First-principles data

At the HISS level, a Ga dangling bond (backed by three N) with added NH2 near the interface of HfO2 on GaN(0001) (0.7 Å into the GaN from interface 1, the Ga face, (0001), of GaN against HfO2) (remark: one site in one model; the site was built around H, so may be tight; a lower structure may be missing; the passivant also bonds to other atoms; its depth differs with its charge; not checked against measurements) shows a passivation reaction energy (negative if exothermic) exchanging atoms with N2 molecules and H2 molecules at a Fermi level at mid-gap of GaN of -1.72 eV and a reaction energy for defect + NH3 → passivated defect + 1/2 H2 (negative if exothermic), Fermi level at midgap of GaN of -0.49 eV.
According to r²SCAN, a Si dangling bond (backed by three O) with added NH2 near the interface of SiO2 on Si0.5Ge0.5(001) strained to Si (3.2 angstroms inside the SiO2 (amorphous) from interface 2) (remark: one site in one model; the site was built around H, so may be tight; a lower structure may be missing; its depth differs with its charge; not checked against measurements) has a passivation reaction energy (negative if exothermic) exchanging atoms with N2 molecules and H2 molecules at a Fermi level at mid-gap of Si0.5Ge0.5 of -3.46 eV and a reaction energy for defect + NH3 → passivated defect + 1/2 H2 (negative if exothermic), Fermi level at midgap of Si0.5Ge0.5 of -2.47 eV.
At the r²SCAN level, an O vacancy complexed with NH near the m-HfO2(001)/a-SiO2 heterointerface (d = 0.7 Å from interface 1 into m-HfO2) (remark: one site in one model; not checked against measurements) shows a passivation reaction energy (negative if exothermic) exchanging atoms with N2 molecules and H2 molecules (Fermi level at mid-gap of monoclinic HfO2) of -0.46 eV and a passivation reaction energy (negative if exothermic) from NH3, releasing H2 (Fermi level at mid-gap of monoclinic HfO2) of 0.53 eV.
At the HSE06+D3(BJ) level, an O vacancy complexed with NH near the amorphous HfO2/monolayer WSe2 interface (2.0 angstroms inside the HfO2 (amorphous) from interface 1) (remark: one site in one model; the defect moves or rebonds away from this site; includes a wider rearrangement of the stack; a lower structure may be missing; not checked against measurements) shows a passivation reaction energy (negative if exothermic) exchanging atoms with N2 molecules and H2 molecules (Fermi level at mid-gap of monolayer WSe2) of -2.11 eV and a passivation reaction energy (negative if exothermic) from NH3, releasing H2 (Fermi level at mid-gap of monolayer WSe2) of -0.99 eV.
At the HSE06 level, a C dangling bond (backed by three Si, a C adatom over a second-layer C) with added NH2 near the interface of SiO2 on the polar faces of 4H-SiC (0.4 Å into the amorphous SiO2 from interface 1, the Si face, (0001), of 4H-SiC against SiO2) (remark: one site in one model; the site was built around H, so may be tight; a lower structure may be missing; the passivant also bonds to other atoms; the defect moves or rebonds away from this site; not checked against measurements) shows a passivation reaction energy (negative if exothermic) exchanging atoms with N2 molecules and H2 molecules (Fermi level at mid-gap of 4H-SiC) of -1.49 eV and a passivation energy E_pass (NH3 in, 1/2 H2 out, negative = exothermic) at midgap Fermi level of 4H-SiC of -0.38 eV.
According to HISS, an As dangling bond (backed by two Ga and one As) with added NH2 near the interface of Al2O3 on As-terminated GaAs(001) (1.2 Å into the GaAs from interface 2, the lower As-terminated (001) face of GaAs against Al2O3) (remark: one site in one model; the site was built around H, so may be tight; a lower structure may be missing; the passivant also bonds to other atoms; not checked against measurements) has a passivation reaction energy (negative if exothermic) exchanging atoms with N2 molecules and H2 molecules at a Fermi level at mid-gap of GaAs of -0.45 eV and a reaction energy for defect + NH3 → passivated defect + 1/2 H2 (negative if exothermic), Fermi level at midgap of GaAs of 0.78 eV.